Simulation summary

acid hydrolysis of the Si–N bond in the silicon nitride cluster model Si(NH2)3-NH2 by H3O⁺ in aqueous solution, with 3 extra explicit water molecules and 1 M etchant, via an associative route
functional: ωB97M-V/C-PCM//B3LYP-D4
remark: this method missed its lab check
ΔG(separated reactants → reactant complex) at 25 °C: -29.5 kJ mol⁻¹
G(TS1) − G(separated reactants) for Si–O formation at 25 °C: -6.3 kJ mol⁻¹
ΔG for forming the first intermediate, an adduct, from the separate reactants at 25 °C: -17.6 kJ mol⁻¹
Gibbs energy ΔG at 25 °C of transition state 2 (3 hydrogen transfers) referenced to infinitely separated reactants: -5.2 kJ mol⁻¹
G(INT2, adduct) − G(separated reactants) at 25 °C: -94.3 kJ mol⁻¹
ΔG‡ for Si-N bond cleavage via TS3 measured from the separated reactants at 25 °C: -59.2 kJ mol⁻¹

orthorhombic Y4C5 (Pbam, No. 55), r2SCAN-relaxed structure, c < a < b
functional: DFT-HSE06
ρλ along the a axis at constant λ: 26.7 ×10⁻¹⁶ Ω m²
ρ₀λ product along b (constant mean free path approximation): 25.6 ×10⁻¹⁶ Ω m²
c-axis ρ₀λ figure of merit in the constant-mean-free-path approximation: 16.1 ×10⁻¹⁶ Ω m²
resistivity-mean free path product ρλ in the constant-λ approximation (from the orientationally averaged conductivity): 21.6 ×10⁻¹⁶ Ω m²

clean TiN(100), (1-ethyl-1,4-cyclohexadiene)(ethylbenzene)ruthenium adsorbed on a full inhibitor layer of butylphosphonic acid (bound by BuPO3H2 → PC4H10O3* + ½ H2; 5.6 per nm²), less one molecule per cell,, 1.78 nm² periodic slab, gas held at 10 Pa
functional: transition-state theory on rev-vdW-DF2//r2SCAN+rVV10
remark: not checked against measurements; its electronic state is in doubt; with estimated vibrations
log10 of the fractional coverage of physisorbed or chemisorbed intact molecules in equilibrium with the gas at 250 °C, not counting reactions: -11.1

gas-phase reaction Si(NMe2)3(SMe) → Si(NMe2)3 + SMe
functional: CCSD(T)//PBE0-D3(BJ)
remark: not checked against measurements
DH_298 (bond dissociation enthalpy): 377.7 kJ mol⁻¹

CCHCHCO on W(110)
functional: r2SCAN+rVV10//rev-vdW-DF2
remark: the same calculation in rev-vdW-DF2 missed its lab check
E_f [CH4(g)/H2O(g)/H2(g) reference]: 2.56 eV

(2×1)-reconstructed Si(100) carrying one F on every dimer atom, etch step (*Si)2(*SiF)Si• + PF5(g) → (*Si)2(*SiF)SiF + PF4(g) (the dangling bond taking F from PF5), 1.18 nm² surface cell
functional: HSE06-D3(BJ)//r2SCAN+rVV10
remark: not checked against measurements
net reaction energy including product desorption, relative to the separated reactants: -0.05 eV

uncovered (0001) face of ruthenium, F atom (bonded to 2 Ru of the surface) of reacted NF3 (split into N (on Ru) and 3 × F (on Ru)), surface coverage 0.99 nm⁻²
functional: r2SCAN+rVV10
remark: other products may be lower
shortest adsorbate–surface F–Ru distance: 2.14 Å
length of the longest bond from fluorine to surface ruthenium: 2.16 Å
vertical distance above the highest heavy atom of the adsorbate-free surface: 1.7 Å

amorphous 2:3:1 indium-gallium-zinc oxide, O atom (bonded to 2 In and 1 Ga; to 3 In and 1 Ga without the defect; 1.75 Å from the defect) at an O vacancy (charge +2; the missing O was bonded to 1 In and 2 Ga; nearest metals Ga at 2.2 Å, In at 2.3 Å, Ga at 2.4 Å, Ga at 3.4 Å and Zn at 3.5 Å)
functional: HSE06 on r2SCAN geometries
remark: such values missed their lab check; a learned potential made the glass
oxygen-17 quadrupolar coupling C_Q: 5.53 MHz

isolated K⁰–Tc⁰ atom pair, energies in the center-of-mass system, collision at zero impact parameter, lowest state found
functional: scalar-relativistic r2SCAN
remark: not checked against measurements
minimum approach distance at an energy of 1000 eV: 0.567 Å
minimum approach distance at an energy of 3000 eV: 0.3883 Å

CH3CHCH2 on Mo(111)
functional: detailed balance with unit sticking on optB88-vdW//rev-vdW-DF2
remark: the same calculation in rev-vdW-DF2 missed its lab check on binding energies
log10(k_des/s⁻¹) at 200 °C: 1.9
log10(k_des/s⁻¹) at 300 °C: 4.6
log10(k_des/s⁻¹) at 400 °C: 6.5

Mo(cht)(CO)2* on a-Si3N4 (4.3 NH2 and 4.3 NH per nm²), formed via Mo(cht)(CO)3 → Mo(cht)(CO)2* + CO, reaction Mo(cht)(CO)2* + H2 → Mo(cht)(CO)2(H2) (which leaves the surface), 1.16 nm² periodic slab, gas held at 10 Pa
functional: transition-state theory on HSE06-D3(BJ)//r2SCAN+rVV10
remark: not checked against measurements; its edge-sharing tetrahedra may be unusually reactive; one patch of a glass that a learned potential made; the slab has a lower form
Ea for desorption of the gaseous product (Arrhenius, 250 °C): 0.64 eV
decadic logarithm of the rate constant for release of the gaseous product from the surface in s⁻¹ at 250 °C: 11.4

P occupying Al sites at a symmetric tilt boundary in CsCl-type NiAl (Σ = 5, boundary plane (310), tilt axis [001]), areal solute density 3.86 atoms/nm²
functional: LAK + Landauer transport
remark: the same calculation in r2SCAN missed its lab check on pure metals' clean boundaries; the solute changed the boundary's structure; may not be converged
solute-induced increase in specific grain boundary resistance: 0.449 fΩ m²
specific resistance (resistance × area): 1.04 fΩ m²
mean probability of electron backscattering at the interface: 51.0 %
conductance per area from the Landauer formula: 0.4887 ×10¹⁵ S/m²

adsorbed SiI2 on Ni–Si-terminated NiSi(010) (lattice constants ordered b < a < c)
functional: rev-vdW-DF2
shortest I-Ni distance (adsorbate I, surface Ni): 2.69 Å
shortest bond from adsorbate Si to surface Si: 2.30 Å
longest iodine-silicon bond length in the adsorbate: 2.60 Å

alpha-quartz SiO2 (P3221), Se on O's site, net spin 2 μB at charge +2 and 1 μB at charge +1, in a metastable form at charge +1
functional: DD-r2SCAN
remark: the spin is unsure; such barriers missed their lab check, and real ones can be far lower
ΔEb for hole capture, q = +1 (classical, from potential energy curves along the configuration coordinate): 1.28 eV
Eb (Marcus), hole capture, q = +1: 1.04 eV

gas-phase silylation reaction HfCl4 + SiH2Cl2 → Hf(SiHCl2)Cl3 + HCl
functional: PBE0-D3(BJ)//ωB97X-D3(BJ)
remark: not checked against measurements
ΔHr(T = 298 K): 185.5 kJ mol⁻¹

extra O atom at an interstitial site near the amorphous HfO2/amorphous SiO2 interface, 0.7 Å into the amorphous SiO2 from interface 2, bonded to 1 Hf + 1 Si at charge 0, bonded to 2 Hf + 1 Si at charge -2, Fermi level at the VBM of amorphous HfO2, against O2 molecules
functional: DFT-r2SCAN
remark: one site in one model; the defect moves or rebonds away from this site; not checked against measurements
defect formation energy in charge state 0: 0.39 eV

interstitial Ga in amorphous Al2O3, cell average, taking the minimum-energy configuration from each cell
functional: HSE06 on r2SCAN geometries
remark: not checked against measurements; a learned potential made the glass
(3+/+) level relative to the valence band maximum: 2.70 eV

reaction 3 Rh(acac)(CO)2(g) + 4 SiH4(g) → Rh3Si4(s) + 3 CH3CCH(g) + 3 CH2CO(g) + 6 CO(g) + 13/2 H2(g) + 3 H2O(g), acac: acetylacetonate
functional: rev-vdW-DF2
remark: this method missed its lab check, putting depositions too far uphill
reaction energy (electronic): 7.76 eV
ΔrG at 200 °C, pi = 1 bar for every gas: -3.09 eV
ΔrG at 300 °C, pi = 1 bar for every gas: -5.14 eV
ΔrG at 400 °C, pi = 1 bar for every gas: -7.19 eV

an isolated pair of neutral S and Sr atoms, lowest electronic state found, relative to the separate atoms
functional: scalar-relativistic PBE0
remark: not checked against measurements
E_int at R = 0.2 Å: 11166.9 eV
E_int at R = 0.25 Å: 6843.0 eV
E_int at R = 0.3 Å: 4459.7 eV
E_int at R = 0.35 Å: 3076.3 eV
E_int at R = 0.4 Å: 2222.0 eV
E_int at R = 0.45 Å: 1630.7 eV

the gas-phase dissociative ionization e⁻ + P(SiH3)2 → P(SiH3) + SiH3⁺ + 2 e⁻
functional: r2SCAN-D4//ωB97X-D3(BJ)
remark: not checked against measurements
0 K thermochemical threshold energy: 11.16 eV

InGaZnO4 (amorphous, quench rate = 3 K/ps), In atom (bonded to 5 O; to 4 O without the defect; 3.46 Å from the defect) at an O vacancy holding one H (charge -1; as H on metal; the missing O was bonded to 3 Ga; nearest metals Ga at 1.9 Å, Ga at 2.4 Å, Ga at 2.5 Å, Ga at 2.7 Å and Zn at 3.4 Å)
functional: LAK on r2SCAN geometries
remark: such values missed their lab check, which had only other elements; a learned potential made the glass; it may ionize in a larger cell; metals trap two of the electrons, and in HSE06 such forms are almost never as stable as charge +1
nuclear quadrupole interaction constant C_Q(¹¹⁵In): 146 MHz

amorphous TiO2 surface bearing 4.1 OH groups per nm², reaction O-H* + MoO2(acac)2 → O-MoO2(acac)* + Hacac (MoO2(acac)2 = bis(acetylacetonato)dioxomolybdenum), 1.46 nm² supercell
functional: optB88-vdW//r2SCAN+rVV10
remark: not checked against measurements; one patch of a glass that a learned potential made
ΔEr for forming the adsorbed products from the non-interacting reactants: -1.81 eV
energy of the separated products relative to the separated reactants: -0.77 eV
reaction energy between isolated reactants and isolated products, surface annealed: -1.33 eV
E_des of the gaseous product: 1.04 eV

4H-SiC, nickel interstitial (Ni_i), μ_tot(q = +1) = 1 μB, μ_tot(q = 0) = 0 μB
functional: DFT-HSE06
remark: the carrier changes its orbital on the way; such barriers missed their lab check, and real ones can be far lower
classical electron trapping barrier from configuration-coordinate potential energy curves, defect charge +1 before capture: 2.42 eV
Eb (Marcus), hole capture, q = 0: 0.05 eV

gaseous TaHCl, name: chlorohydridotantalum
functional: binary-encounter-Bethe (BEB) theory on Hartree-Fock orbitals with an ωB97M-V threshold
remark: not checked against measurements; Hartree-Fock's electronic state may differ from DFT's; a ground state's spin is unsure
8 eV total electron ionisation (EI) cross-section: 0.0326 Å²
10 eV total electron ionisation (EI) cross-section: 0.407 Å²
12 eV total electron ionisation (EI) cross-section: 1.00 Å²
15 eV total electron ionisation (EI) cross-section: 2.46 Å²
20 eV total electron ionisation (EI) cross-section: 4.82 Å²
30 eV total electron ionisation (EI) cross-section: 7.40 Å²

Ge(111) with one Cl on each top Ge atom, etch step (*Ge)GeCl3 → *GeCl + GeCl2(g) (GeCl2 leaving; once the site has reacted with 2 HCl), 1.25 nm² surface cell
functional: HSE06-D3(BJ)//r2SCAN+rVV10 with a ωB97M-V cluster correction
remark: r2SCAN+rVV10 missed its lab check on desorption; includes the strain of a crowded layer
ΔE to the separated products: -0.14 eV
desorption energy of the volatile product: 0.42 eV

thermal ALD of Mo3Si on Si-terminated Mo3Si(110) from MoO2Br2, then SiHCl3, then H2, doses: 10 Pa for 2 s then 100 Pa for 10 s then 100 Pa for 10 s, with 5 s purges
functional: a mean-field microkinetic model on optB88-vdW//rev-vdW-DF2 (worse than guessing on published processes)
remark: this model missed its lab check; some by-products' volatility is assumed; saturation is unsure, as dense layers rebuild the surface; self-limited growth, with solid SiO2 favoured
net Mo gain per ALD cycle at a substrate temperature of 300 °C: 0.26 atoms/nm²
net Si gain per ALD cycle at a substrate temperature of 300 °C: 0.13 atoms/nm²

the gas-phase reaction [Sc(iBu)3]2 → 2 Sc(iBu)3
functional: a collision-limit estimate on r2SCAN-D4//PBE0-D3(BJ)
remark: not checked against measurements
log10 of an upper bound on the high-pressure rate constant in s⁻¹ at 200 °C: 1.9
log10 of an upper bound on the high-pressure rate constant in s⁻¹ at 300 °C: 5.3
log10 of an upper bound on the high-pressure rate constant in s⁻¹ at 400 °C: 7.7

isolated O⁰–Lu⁰ atom pair, energies in the center-of-mass system, collision at zero impact parameter, lowest state found
functional: scalar-relativistic r2SCAN
remark: not checked against measurements
minimum approach distance at an energy of 1 eV: 1.336 Å
minimum approach distance at an energy of 3 eV: 1.300 Å
minimum approach distance at an energy of 10 eV: 1.207 Å
minimum approach distance at an energy of 30 eV: 1.058 Å
minimum approach distance at an energy of 100 eV: 0.856 Å
minimum approach distance at an energy of 300 eV: 0.669 Å

(203)[010] symmetric tilt grain boundary in WSi2 with the C11b structure
functional: DFT-PBEsol
remark: not checked against measurements; a lower structure may exist
work of separation per unit area: 3.62 J m-2

SiO2 on strained Si0.75Ge0.25(001) lattice-matched in plane to Si, regular Si-Si bond (charge 0; 1.4 Å into the Si0.75Ge0.25 from the interface; nearest its centre are Si at 1.1 Å, Si at 1.1 Å and O at 2.2 Å) in a stack
functional: PBEsol on HSE06 geometries
remark: atoms' shifts narrowly missed their lab check; one small model of the interface; the alloy is an ordered stand-in; atoms move off their sites
defect-induced O 1s core-level binding-energy shift without final-state effects, for an individual atom 4.8 Å from the defect centre: 0.05 eV

(Y, Al) co-substituted perovskite SrTiO3 (2 Y on Sr sites and 2 Al on Ti sites per 8 formula units), one stress-free quasi-random supercell, space group: P1, pseudocubic axes: a ≤ b ≤ c, single domain, temperature: 0 K, strain: fixed
functional: r2SCAN+rVV10 with PBEsol's Born charges and ε∞
remark: this method missed its lab check; the cell is polar, so this may be a frozen ferroelectric's response; omits the quantum motion that keeps real SrTiO3 non-polar
lowest principal static dielectric constant: 63.9
middle eigenvalue of ε_static: 84.2
maximum principal static relative permittivity: 106

pašavaite (Pd3Pb2Te2), r2SCAN cell and atomic positions, with b > c > a
functional: r2SCAN + SOC + Boltzmann transport with a constant mean free path
remark: not checked against measurements
orbital MR (B ⊥ I, Bλ = 100 T nm, three-axis average): 2.1 %
orbital MR (B ⊥ I, Bλ = 1000 T nm, three-axis average): 60 %
longitudinal Lorentz-force magnetoresistance Δρ/ρ0 (three-axis mean, B × mean free path = 100 T nm): 0.75 %
longitudinal Lorentz-force magnetoresistance Δρ/ρ0 (three-axis mean, B × mean free path = 1000 T nm): 14 %